Calculated properties

Compound	Space group	System	Method	Remark	Result
hR24-WB3	R-3m	-	DFT-PBEsol	without LO-TO splitting	highest Γ-point phonon frequency 982 1/cm
MgZn4Se3Te2	Cm	-	DFT-HSE06	-	ΔE$_{f}$ -0.9 eV/atom
tetragonal intermetallic MnCo$_{2}$Pd	#99	under 9 GPa	PET-OMat-S (machine-learned potential)	without LO-TO splitting	highest Γ-point phonon frequency 275 1/cm
AlPGeS	P3m1	-	r²SCAN+D3(BJ)	-	CBM effective mass 0.49 mₑ